Computed values

## the reaction MoO2Br2* + Si(CH3)3* → MoO2Br* + SiBr(CH3)3* on Mo(110)
harmonic transition-state theory on r²SCAN+rVV10//rev-vdW-DF2 results
remark: the same calculation in rev-vdW-DF2 missed its lab check on barriers; the saddle is only one stage's, and another may be higher; DFT didn't follow the whole path
common logarithm of the rate constant of the forward reaction in s⁻¹ per site, at 200 °C and unit coverages: -13.8
common logarithm of the rate constant of the forward reaction in s⁻¹ per site, at 300 °C and unit coverages: -8.9
common logarithm of the rate constant of the forward reaction in s⁻¹ per site, at 400 °C and unit coverages: -5.4
log10 of the reverse reaction rate per site in s⁻¹ at unit coverages and 300 °C: 4.7

## amorphous indium gallium zinc oxide with an atomic ratio of In:Ga:Zn = 5:1:6, Zn atom (bonded to 4 O; 3.26 Å from the defect) at interstitial H (charge -1; as a hydroxyl; nearest metals Zn at 2.4 Å, Zn at 2.5 Å, In at 2.7 Å, Zn at 2.9 Å and Zn at 3.3 Å)
DFT-r2SCAN results
remark: such values missed their lab check; a learned potential made the glass; it may ionize in a larger cell; metals trap two of the electrons, and in HSE06 such forms are almost never as stable as charge +1
nuclear quadrupole coupling constant C_Q of ⁶⁷Zn: -23.0 MHz
electric field gradient asymmetry parameter: 0.30

## O at the (10-12)[1-210] symmetric tilt grain boundary in hcp Ru, one solute atom per 0.69 nm²
DFT-r2SCAN results
remark: not checked against measurements
free-surface segregation energy, ΔE_seg^FS, relative to interstitial solute in bulk Ru, for the lowest-energy site on either fracture surface (negative = segregation favored): -4.50 eV

## amorphous InGaZnO4 of low density (5.24 g/cm³), Ga atom (bonded to 4 O; 3.20 Å from the defect) at an O vacancy holding one H (charge +1; as H on metal; the missing O was bonded to 2 Ga and 1 Zn; nearest metals Ga at 1.9 Å, Zn at 2.7 Å, Ga at 3.1 Å, Zn at 3.2 Å and Ga at 3.3 Å)
DFT-r2SCAN results
remark: not checked against measurements; a learned potential made the glass; without the cell's charged background, about 0.2 eV higher per unit of positive charge; with the core hole its sign may differ
Ga 1s binding energy shift without final-state effects, relative to the Ga average in the defect-free film: 0.24 eV
initial-state Ga 1s core-level binding energy shift relative to the same atom in the defect-free structure: 0.16 eV

## free-standing (110) slab of tetragonal (P42/nmc) Hf0.5Zr0.5O2 with 6 cation layers, indexed on a 3.6 × 3.6 × 5.2 Å cell, Hf and Zr in alternate planes, with 2 H2O taken up on each face per 26 Å² cell
r²SCAN+rVV10 results
remark: not checked against measurements; it may have no barrier to the lower form; sensitive to the arrangement of H; only metastable; the k-mesh can miss a band edge
χ (bulk CBM, two-surface average): 1.23 eV

## amorphous indium gallium zinc oxide with an atomic ratio of In:Ga:Zn = 1:2:1, O atom (bonded to 2 In and 1 Ga; 3.93 Å from the defect) at interstitial H (charge -1; as a hydroxyl; nearest metals Ga at 2.3 Å, In at 2.5 Å, Ga at 2.6 Å, In at 2.8 Å and Ga at 2.9 Å)
DFT-r2SCAN results
remark: not checked against measurements; a learned potential made the glass; it may ionize in a larger cell; metals trap two of the electrons, and in HSE06 such forms are almost never as stable as charge +1; includes a lasting rearrangement of the glass; without the cell's charged background, about 0.2 eV higher per unit of positive charge; with the core hole its sign may differ
O 1s binding energy shift without final-state effects, relative to the O average in the defect-free film: -0.39 eV
initial-state O 1s core-level binding energy shift relative to the same atom in the defect-free structure: -0.09 eV

## wurtzite-type AlN doped with magnesium on 2.08% of the cation sites and oxygen on 2.08% of the anion sites, stress-free, one quasi-random Al47MgN47O cell, uniform polarization reversal through the layered hexagonal structure
DFT-PBEsol results
remark: not checked against measurements
transition-state energy for polarization switching, relative to the initial polar state: 183.2 meV per formula unit
energy of the polarization-reversed state with respect to the starting state, for a fixed dopant arrangement: 0.0 meV per formula unit

## clean TiN(100), full inhibitor layer of butyl(dimethylamino)dimethylsilane (bound by SiMe2(nBu)(NMe2) → SiC8H20N* + ½ H2), 1.78 nm² cell, 1.7 molecules per nm²
r²SCAN+rVV10 results
remark: this layer may not form
work function: 2.64 eV

## helium–strontium neutral-atom pair in isolation, lowest electronic state found, relative to the separate atoms
scalar-relativistic ωB97M-V results
remark: not checked against measurements
interaction energy ΔE_int at 0.3 Å: 684.4 eV
interaction energy ΔE_int at 0.35 Å: 496.3 eV
interaction energy ΔE_int at 0.4 Å: 369.2 eV
interaction energy ΔE_int at 0.45 Å: 277.5 eV
interaction energy ΔE_int at 0.5 Å: 210.5 eV
interaction energy ΔE_int at 0.6 Å: 125.2 eV

## 4H-silicon carbide, Ti interstitial defect, net spin 0 μB at charge +4 and 1 μB at charge +3
HISS results
remark: an unsure charge correction; this method missed its lab check
(4+/3+) defect level above the top of the valence band: 0.21 eV
(4+/3+) defect level below the bottom of the conduction band: 3.47 eV

## amorphous indium gallium zinc oxide with an atomic ratio of In:Ga:Zn = 1:4:1, O atom (bonded to 3 Ga and 1 Zn; 3.06 Å from the defect) at interstitial H (charge +1; as a hydroxyl; nearest metals Ga at 2.5 Å, In at 2.7 Å, Ga at 2.8 Å, In at 3.1 Å and Ga at 3.2 Å)
DFT-r2SCAN results
remark: not checked against measurements; a learned potential made the glass; without the cell's charged background, about 0.2 eV higher per unit of positive charge; with the core hole its sign may differ
O 1s binding energy shift without final-state effects, relative to the O average in the defect-free film: 1.40 eV
initial-state O 1s core-level binding energy shift relative to the same atom in the defect-free structure: 0.08 eV

## removal of a neutral OH fragment from Ru(OH)2⁺ in vacuum to leave Ru(OH)⁺
ωB97M-V//ωB97X-D3(BJ) results
remark: not checked against measurements; a ground state's spin is unsure
dissociation energy at 0 K: 2.88 eV

## bare NiSi (010) substrate (Pnma axes, b < a, c), Cl atom (bonded to Si of the surface) of reacted SiHCl3 (split into Cl2HSi (on Ni and Si) and Cl (on Si)), coverage 0.89 per nm²
RPBE ΔSCF on r²SCAN+rVV10 geometries results
remark: not checked against measurements; the thin slab distorts; the surface is metastable, as it has a lower form; other products may be lower
BE(Cl 2p3/2) + Φ(adsorbate-free surface) − BE(Cl 2p3/2, Cl bonded to Si in SiHCl3 gas): -3.25 eV

## β-Si3N4(0001) (NH2: 6.0 nm⁻², NH: 6.0 nm⁻²), etch step (*N)2(*NH)SiF + HF(g) → (*N)2SiF2···*NH2 (HF adding across the Si-N back bond (to *NH); biaxially strained by -4%), 1.38 nm² cell
rev-vdW-DF2//r²SCAN+rVV10 results
remark: not checked against measurements
energy change on adsorption of the intact reactant (negative if bound): -0.47 eV
reaction energy from separated reactants to product: 0.30 eV

## dissociation of adsorbed CH3OH into adsorbed CH2OH and H on CH2CHCH2-precovered Rh(111) (3.0 CH2CHCH2 per nm²), 1.01 nm² cell
r²SCAN+rVV10//rev-vdW-DF2 results
remark: the same calculation in rev-vdW-DF2 missed its lab check on clean surfaces' barriers; the slab's lower magnetic state isn't used; it binds differently on the clean surface
change in apparent activation energy relative to the clean surface, both measured from the gas phase: 0.21 eV

## tetragonal (P42/nmc) Hf0.5Zr0.5O2 co-doped with Al on 12.5% and Ce on 6.25% of the cation sites, with compensating vacancies on 3.12% of the O sites, stress-free, one quasi-random Hf13Zr13Al4Ce2O62 cell
r²SCAN+rVV10 results
remark: the tetragonal cell is distorted, and is tetragonal only on average
effective coordination number of cerium: 7.4
mean bond length around Ce: 2.307 Å
effective coordination number of oxygen: 3.0
mean bond length around O: 2.087 Å

## low quartz (silica), C–Cu defect pair (C_O–Cu_i), charge -1, atom: Cu with 2 O at 1.79 to 1.87 Å, part of the defect
PBEsol ΔSCF on r²SCAN geometries results
remark: such values missed their lab check, which had only other elements
Cu 2p core-level binding energy shift relative to interstitial Cu in charge state +1: -2.32 eV

## diamond cubic Si (Fd-3m), Ge on Si's site next to Zn on Si's site, charge +1, spin 3/2, about C3v symmetry, nucleus: Zn with 3 Si at 2.44 to 2.45 Å and 1 Ge at 2.49 Å, part of the defect and with the most spin
DD-PBE0 on HSE06 geometries results
remark: the ground state is unsure; probably depends on the cell's size; sensitive to the k-mesh
⁶⁷Zn quadrupolar coupling constant C_Q: 5.47 MHz
N↑ − N↓ in the atom's Voronoi cell: 0.293 electrons

## rubidium–cadmium neutral-atom pair in isolation, lowest electronic state found, spin-unrestricted
scalar-relativistic ωB97M-V results
remark: unlike r2SCAN's
number of unpaired electrons (n_α − n_β) at r = 0.4 Å: 1
number of unpaired electrons (n_α − n_β) at r = 0.5 Å: 1

## non-polar orthorhombic (Pbcn) HfO2 with Zr on 25% of the cation sites, with the dopants filling adjacent cation planes in turn, normal to the polar phase's c axis, stress-free, Hf24Zr8O64 cell
r²SCAN+rVV10 results
V/N_cation: 36.58 Å3

## vacancy-compensated Gd-doped Pca2₁ Hf0.5Zr0.5O2, Gd on 6.25% of cation sites and vacancies on 1.56% of O sites, (001) film at +3% biaxial strain, one quasi-random Hf15Zr15Gd2O63 cell, uniform polarization reversal with oxygen crossing the cation planes, through Pbcm
HSE06 on r²SCAN+rVV10 geometries results
remark: not checked against measurements
transition-state energy for polarization switching, relative to the initial polar state: 196.2 meV per formula unit

## the gas-phase reaction SnH3I → SnH3 + I
CCSD(T)//PBE0-D3(BJ) results
bond dissociation enthalpy, ΔH_298: 269.0 kJ/mol

## pristine CoSi2(111) terminated by a complete Si–Co–Si triple layer, surface Co atom (bonded to 6 Si, and to N of the adsorbate; 0.5 Å below the adsorbate-free surface's top heavy atom; one of 2 alike) beside reacted NF3 (split into N (on Co and Si) and 3 × F (on Si)), coverage 0.91 per nm²
r²SCAN ΔSCF on r²SCAN+rVV10 geometries results
remark: its lab check passed, but had no case like this; its calibration, in a metal, may not carry over; other products may be lower
Co 2p3/2 core-level binding energy (CLBE, Fermi-level reference, aligned to one measured peak): 778.17 eV

## ferroelectric o-phase (Pca21) Hf0.5Zr0.5O2 (111) layer between two grounded Ru (0001) contacts, 6 cation planes thick, ordered alloy, hcp Ru strained to fit the film, abrupt single-domain model, polarization counted from cubic fluorite, with 1 O removed for each outermost cation at its top interface, at the bottom electrode
PBEsol on r²SCAN+rVV10 geometries results
remark: the same calculation in r2SCAN+rVV10 missed its lab check; includes any change in the interface's bonding
switching-induced shift of the electron injection barrier (P away from minus toward the electrode): -0.23 eV

## amorphous In-Ga oxide (In:Ga = 1:5), Ga atom (bonded to 4 O; to 5 O without the defect; 2.96 Å from the defect) at interstitial H (charge -1; as a hydroxyl; nearest metals Ga at 2.5 Å, Ga at 2.5 Å, Ga at 2.7 Å, Ga at 3.0 Å and Ga at 3.1 Å)
LAK on r²SCAN geometries results
remark: such values missed their lab check; a learned potential made the glass; metals trap two of the electrons, and in HSE06 such forms are almost never as stable as charge +1; includes a lasting rearrangement of the glass
⁷¹Ga quadrupole coupling C_Q (eQV_zz/h): 13.6 MHz

## aqueous conversion of [Ce(HO2)3(H2O)3] (roughly tricapped trigonal prismatic, doublet, ligand bound by 3 O and 3 OH, protonated at coordinated O ×3) to [Ce(HO2)3(H2O)] (capped octahedral, doublet, ligand bound by 3 O and 3 OH, protonated at coordinated O ×3), balanced by liquid water; ligand, in any protonation state: peroxide
LC-ωPBE-D3(BJ)/SMD//B3LYP-D4 with no outer waters results
remark: not checked against measurements
standard free energy change ΔG° at 25 °C: -3.7 kJ/mol

## hydrogen–ruthenium neutral-atom pair in isolation, lowest electronic state found
scalar-relativistic r²SCAN results
energy separation of the two lowest-lying electronic configurations found at an internuclear distance of 0.05 Å: 0.20 eV
energy separation of the two lowest-lying electronic configurations found at an internuclear distance of 0.07 Å: 0.17 eV
energy separation of the two lowest-lying electronic configurations found at an internuclear distance of 0.1 Å: 0.13 eV
energy separation of the two lowest-lying electronic configurations found at an internuclear distance of 0.125 Å: 0.05 eV
energy separation of the two lowest-lying electronic configurations found at an internuclear distance of 0.15 Å: 0.10 eV
energy separation of the two lowest-lying electronic configurations found at an internuclear distance of 0.2 Å: 0.07 eV

## Mo in place of one Ir atom in the top plane of the Ir(111) surface
BEEF-vdW on rescaled rev-vdW-DF2 geometries results
remark: the same calculation in rev-vdW-DF2 missed its lab check on pure metals
Mo-for-Ir substitution energy vs. solid molybdenum and iridium: -0.74 eV
E_segr from a like site at 4.4 Å depth to this site (negative if exothermic): 0.48 eV

## reaction Ta(N(CH3)2)2(NH3)* → Ta(HN(CH3)2)(N(CH3)2)(NH2)* on N-terminated ε-TaN(10-11)
optB88-vdW//rev-vdW-DF2 results
remark: this method puts whole depositions too far uphill
energy change of the surface reaction, each species adsorbed on its own: -0.11 eV

## H interstitial in amorphous In-Zn-O (In:Zn = 1:5), mean over 9 sites with 2 Zn around the site
DFT-HSE06 results
remark: a learned potential made the glass; not checked against measurements; in r2SCAN it would probably ionise first at some sites; a larger cell would probably lower r2SCAN's barrier at some sites
lowest elementary-step migration energy of metal-bound H to another metal, charge -1: 0.91 eV

## non-crystalline HfO2 with 6.7 surface OH groups per square nanometer, reaction [CH3S]* + Hf(NMe2)4 → NMe2* + [CH3S]Hf(NMe2)3 (Hf(NMe2)4 = tetrakis(dimethylamido)hafnium) at a full inhibitor layer of methanethiol (bound by MeSH + OH* → CH3S* + H2O; 3.3 per nm²), 1.19 nm² cell, gas at 10 Pa
transition-state theory on ωB97M-V//r²SCAN+rVV10 results
remark: not checked against measurements; from a constrained structure, not a true saddle; one patch of a glass that a learned potential made; the products lie above the transition state; with estimated vibrations
log10 k_fwd (k_fwd in s⁻¹, adsorbed reactant) at 250 °C: 5.5

## amorphous indium-gallium oxide (3:1 In:Ga), O atom (neighbours Ga at 1.84 Å (which has 4 O), Ga at 1.87 Å (5 O), In at 2.22 Å (6 O)), defect-free, quenched sample 4, 1 eV broadening, energy scale calibrated to ZnO's measured peak
r²SCAN with a full core hole results
remark: such values missed their lab check; a learned potential made the glass
leading-edge position of the O K-edge XAS at σ_abs = 0.25 Mb: 532.16 eV
O K-edge XAS centroid (528–548 eV): 538.69 eV
energy of the 1st of 3 peaks in the oxygen K-edge X-ray absorption spectrum: 534.1 eV
energy of the 2nd of 3 maxima in the oxygen K-edge X-ray absorption spectrum: 536.8 eV
position of the 3rd of 3 oxygen K-edge X-ray absorption peaks: 540.9 eV